Calculations on cyclo-[C(CH(CH2)2)CCHC(CH3)(O)CCH] on Ru(10-15) with rev-vdW-DF2 (remark: this method missed its lab check) yield a formation energy w.r.t. CH4(g) + H2O(g) + H2(g) of 8.41 eV. Calculations on BH on Cl/Mo(110) at an Cl precoverage of 8.9 atoms/nm² (1.12 nm² cell) with optB88-vdW//rev-vdW-DF2 (remark: the same calculation in rev-vdW-DF2 missed its lab check on clean surfaces) yield a formation energy relative to BH3(g) and H2(g) of -0.83 eV and an adsorption energy penalty vs. the clean surface (positive = weaker binding) of 0.68 eV.